DFT results

crystal & symmetry & functional & result \\
\hline
Fr$_{4}$OBr$_{2}$ & I4/mmm, tetragonal & r²SCAN+rVV10 & O 2p orbital occupancy per atom 5.5; oxygen 2p band centre (filled states only, valence band top at zero) -0.78 eV; Br 4p orbital occupancy per atom 5.8; bromine 4p band centre (filled states only, valence band top at zero) -3.97 eV \\
C$_{20}$H$_{14}$N$_{2}$ & P2$_{1}$, monoclinic & r²SCAN+rVV10 & C 2p orbital occupancy per atom 2.8; carbon 2p band centre (filled states only, valence band top at zero) -4.91 eV; H 1s orbital occupancy per atom 0.7; hydrogen 1s band centre (filled states only, valence band top at zero) -5.96 eV; N 2p orbital occupancy per atom 3.6; nitrogen 2p band centre (filled states only, valence band top at zero) -3.47 eV \\
VIr & Cmcm, orthorhombic & r2SCAN & V 3d orbital occupancy per atom 3.9; E$_{F}$-referenced center of mass of the occupied V 3d partial DOS -2.67 eV; Ir 5d orbital occupancy per atom 7.9; E$_{F}$-referenced center of mass of the occupied Ir 5d partial DOS -4.05 eV \\
Sb2CNS3F11 & P-1 & r²SCAN+rVV10 & N 2p orbital occupancy per atom 3.2; nitrogen 2p band centre (filled states only, valence band top at zero) -4.88 eV; S 3p orbital occupancy per atom 3.5; sulfur 3p band centre (filled states only, valence band top at zero) -4.40 eV; F 2p orbital occupancy per atom 5.6; fluorine 2p band centre (filled states only, valence band top at zero) -4.95 eV \\
CaIr$_{2}$Al$_{2}$ & P4/mbm, tetragonal & r2SCAN & Ir 5d orbital occupancy per atom 8.3; E$_{F}$-referenced center of mass of the occupied Ir 5d partial DOS -2.97 eV; Al 3p orbital occupancy per atom 2.3; E$_{F}$-referenced center of mass of the occupied Al 3p partial DOS -4.03 eV \\
La$_{3}$ScAl$_{8}$ & P3m1, trigonal & r2SCAN & La 5d orbital occupancy per atom 2.5; E$_{F}$-referenced center of mass of the occupied La 5d partial DOS -2.03 eV; La 4f orbital occupancy per atom 0.2; E$_{F}$-referenced center of mass of the occupied La 4f partial DOS -1.29 eV; Sc 3d orbital occupancy per atom 1.8; E$_{F}$-referenced center of mass of the occupied Sc 3d partial DOS -1.25 eV \\
YZrGa$_{6}$ & P4/mmm, tetragonal & r2SCAN & Y 4d orbital occupancy per atom 2.5; E$_{F}$-referenced center of mass of the occupied Y 4d partial DOS -2.94 eV; Zr 4d orbital occupancy per atom 3.3; E$_{F}$-referenced center of mass of the occupied Zr 4d partial DOS -2.73 eV; Ga 4s orbital occupancy per atom 1.1; E$_{F}$-referenced center of mass of the occupied Ga 4s partial DOS -6.43 eV \\
C7H4Ag2O6S & C2/c & r²SCAN+rVV10 & Ag 4d orbital occupancy per atom 9.9; silver 4d band centre (filled states only, valence band top at zero) -1.84 eV; H 1s orbital occupancy per atom 0.6; hydrogen 1s band centre (filled states only, valence band top at zero) -6.37 eV; C 2p orbital occupancy per atom 2.6; carbon 2p band centre (filled states only, valence band top at zero) -5.01 eV \\
BiAsO$_{4}$ (bismuth(III) arsenate) & I4$_{1}$/amd, tetragonal & r2SCAN & Bi 6s orbital occupancy per atom 1.9; bismuth 6s band centre (filled states only, valence band top at zero) -7.59 eV; Bi 6p orbital occupancy per atom 1.1; bismuth 6p band centre (filled states only, valence band top at zero) -4.13 eV; As 4s orbital occupancy per atom 0.5; arsenic 4s band centre (filled states only, valence band top at zero) -8.53 eV \\
KCuCrCl$_{6}$ & C2, monoclinic & r²SCAN+U+rVV10 & Cl 3p orbital occupancy per atom 5.5; chlorine 3p band centre (filled states only, valence band top at zero) -1.98 eV \\
Ag3WO3F3 & R3 & r2SCAN & Ag 4d orbital occupancy per atom 9.9; silver 4d band centre (filled states only, valence band top at zero) -1.36 eV; W 5d orbital occupancy per atom 3.1; tungsten 5d band centre (filled states only, valence band top at zero) -5.17 eV; O 2p orbital occupancy per atom 4.8; oxygen 2p band centre (filled states only, valence band top at zero) -3.45 eV \\
LaPd$_{2}$Zn$_{10}$ & Fmmm, orthorhombic & r2SCAN & Zn 3d orbital occupancy per atom 10; E$_{F}$-referenced center of mass of the occupied Zn 3d partial DOS -7.49 eV \\
La$_{2}$ScRhPd$_{2}$Sn$_{3}$ & Amm2, orthorhombic & r2SCAN & La 5d orbital occupancy per atom 2.2; E$_{F}$-referenced center of mass of the occupied La 5d partial DOS -2.34 eV; La 4f orbital occupancy per atom 0.2; E$_{F}$-referenced center of mass of the occupied La 4f partial DOS -1.77 eV; Sc 3d orbital occupancy per atom 1.6; E$_{F}$-referenced center of mass of the occupied Sc 3d partial DOS -1.91 eV \\
HgC$_{4}$N$_{2}$H$_{4}$Cl$_{2}$ & C2/m, monoclinic & r²SCAN+rVV10 & H 1s orbital occupancy per atom 0.7; hydrogen 1s band centre (filled states only, valence band top at zero) -6.36 eV; Cl 3p orbital occupancy per atom 5.6; chlorine 3p band centre (filled states only, valence band top at zero) -1.56 eV \\
MgRh2ZnGa2 & P-3m1 & r2SCAN & Rh 4d orbital occupancy per atom 8.6; E$_{F}$-referenced center of mass of the occupied Rh 4d partial DOS -2.65 eV; Zn 3d orbital occupancy per atom 10; E$_{F}$-referenced center of mass of the occupied Zn 3d partial DOS -7.76 eV; Ga 4s orbital occupancy per atom 1.2; E$_{F}$-referenced center of mass of the occupied Ga 4s partial DOS -7.44 eV \\
tetragonal arsenic(V) oxide & - & r2SCAN & As 4s orbital occupancy per atom 0.6; arsenic 4s band centre (filled states only, valence band top at zero) -10.15 eV; As 4p orbital occupancy per atom 1.2; arsenic 4p band centre (filled states only, valence band top at zero) -6.02 eV; O 2p orbital occupancy per atom 4.9; oxygen 2p band centre (filled states only, valence band top at zero) -2.93 eV \\
Sr$_{2}$PdCu$_{4}$Ga$_{3}$ & P$\bar{4}$m2, tetragonal & r2SCAN & Ga 4p orbital occupancy per atom 2.7; E$_{F}$-referenced center of mass of the occupied Ga 4p partial DOS -2.41 eV \\
Cs$_{3}$SnCl$_{6}$ & P2$_{1}$/c, monoclinic & r²SCAN+rVV10 & Cs 5p orbital occupancy per atom 6.0; cesium 5p band centre (filled states only, valence band top at zero) -8.25 eV; Sn 5s orbital occupancy per atom 1.5; tin 5s band centre (filled states only, valence band top at zero) -6.13 eV; Sn 5p orbital occupancy per atom 1.6; Cl 3p orbital occupancy per atom 5.6 \\
InFeMn$_2$C & #123 & r2SCAN & In 5p orbital occupancy per atom 2.7; E$_{F}$-referenced center of mass of the occupied In 5p partial DOS -3.52 eV; C 2p orbital occupancy per atom 3.6; E$_{F}$-referenced center of mass of the occupied C 2p partial DOS -4.83 eV \\
Tl$_{9}$InTe$_{6}$ & I4/m, tetragonal & r²SCAN+rVV10 & Tl 6s orbital occupancy per atom 1.8; E$_{F}$-referenced center of mass of the occupied Tl 6s partial DOS -5.27 eV; Tl 6p orbital occupancy per atom 1.2; In 5s orbital occupancy per atom 1.2; E$_{F}$-referenced center of mass of the occupied In 5s partial DOS -5.45 eV; In 5p orbital occupancy per atom 1.6 \\
Sr$_{2}$ZnGa & P2$_{1}$/m, monoclinic & r2SCAN & Zn 3d orbital occupancy per atom 10; E$_{F}$-referenced center of mass of the occupied Zn 3d partial DOS -7.35 eV; Ga 4s orbital occupancy per atom 1.7; E$_{F}$-referenced center of mass of the occupied Ga 4s partial DOS -5.84 eV; Ga 4p orbital occupancy per atom 3.6; E$_{F}$-referenced center of mass of the occupied Ga 4p partial DOS -1.31 eV \\
C$_{3}$H$_{2}$CuN$_{7}$ & P2$_{1}$/c, monoclinic & r²SCAN+rVV10 & H 1s orbital occupancy per atom 0.5; hydrogen 1s band centre (filled states only, valence band top at zero) -8.59 eV \\
Rb2CuTe2 & C2/m & r²SCAN+rVV10 & Rb 4p orbital occupancy per atom 6.0; E$_{F}$-referenced center of mass of the occupied Rb 4p partial DOS -11.44 eV; Cu 3d orbital occupancy per atom 9.8; E$_{F}$-referenced center of mass of the occupied Cu 3d partial DOS -2.51 eV; Te 5s orbital occupancy per atom 1.8; E$_{F}$-referenced center of mass of the occupied Te 5s partial DOS -10.44 eV \\
MgGaCrO4 & P4122 & r²SCAN+U & Ga 4s orbital occupancy per atom 0.5; gallium 4s band centre (filled states only, valence band top at zero) -6.02 eV; Ga 4p orbital occupancy per atom 0.7; gallium 4p band centre (filled states only, valence band top at zero) -4.29 eV; Cr 3d orbital occupancy per atom 4.1; chromium 3d band centre (filled states only, valence band top at zero) -1.74 eV \\
ordered Zr$_{0.5}$Ti$_{0.5}$In$_{0.5}$Al$_{0.5}$ & P4mm, tetragonal & r2SCAN & In 5p orbital occupancy per atom 2.4; E$_{F}$-referenced center of mass of the occupied In 5p partial DOS -2.96 eV; Al 3p orbital occupancy per atom 2.3; E$_{F}$-referenced center of mass of the occupied Al 3p partial DOS -2.75 eV \\
Pt$_{2}$AuIn & Pmmm, orthorhombic & r2SCAN & In 5p orbital occupancy per atom 2.2; E$_{F}$-referenced center of mass of the occupied In 5p partial DOS -4.73 eV \\
YFeRhSi$_{2}$ & I$\bar{4}$m2, tetragonal & r2SCAN & Si 3p orbital occupancy per atom 2.9; E$_{F}$-referenced center of mass of the occupied Si 3p partial DOS -3.69 eV \\
Cs$_{3}$Bi$_{2}$I$_{6}$Cl$_{3}$ & P$\bar{3}$m1, trigonal & r²SCAN+rVV10 & Cs 5p orbital occupancy per atom 6.0; cesium 5p band centre (filled states only, valence band top at zero) -7.41 eV; Bi 6s orbital occupancy per atom 2.0; bismuth 6s band centre (filled states only, valence band top at zero) -9.87 eV; Bi 6p orbital occupancy per atom 2.2; I 5p orbital occupancy per atom 5.4 \\
Ru$_{2}$CrGe & P4/mmm, tetragonal & r2SCAN & Ru 4d orbital occupancy per atom 7.5; E$_{F}$-referenced center of mass of the occupied Ru 4d partial DOS -2.79 eV; Cr 3d orbital occupancy per atom 4.8; E$_{F}$-referenced center of mass of the occupied Cr 3d partial DOS -2.30 eV; Ge 4s orbital occupancy per atom 1.3; E$_{F}$-referenced center of mass of the occupied Ge 4s partial DOS -9.92 eV \\
FeV$_{3}$O$_{8}$ & P$\bar{1}$, triclinic & r²SCAN+U & Fe 3d orbital occupancy per atom 5.6; iron 3d band centre (filled states only, valence band top at zero) -6.75 eV; V 3d orbital occupancy per atom 2.9; vanadium 3d band centre (filled states only, valence band top at zero) -4.11 eV; O 2p orbital occupancy per atom 4.9; oxygen 2p band centre (filled states only, valence band top at zero) -4.02 eV \\
Ta6Mo3Ir & P21/m & r2SCAN & Ta 5d orbital occupancy per atom 3.9; E$_{F}$-referenced center of mass of the occupied Ta 5d partial DOS -2.30 eV; Mo 4d orbital occupancy per atom 5.3; E$_{F}$-referenced center of mass of the occupied Mo 4d partial DOS -2.18 eV; Ir 5d orbital occupancy per atom 7.8; E$_{F}$-referenced center of mass of the occupied Ir 5d partial DOS -3.87 eV \\
Y$_{2}$ZnIn & P4/mmm, tetragonal & r2SCAN & Y 4d orbital occupancy per atom 2.3; E$_{F}$-referenced center of mass of the occupied Y 4d partial DOS -1.79 eV; Zn 3d orbital occupancy per atom 9.9; E$_{F}$-referenced center of mass of the occupied Zn 3d partial DOS -7.22 eV; In 5s orbital occupancy per atom 1.2; E$_{F}$-referenced center of mass of the occupied In 5s partial DOS -5.77 eV \\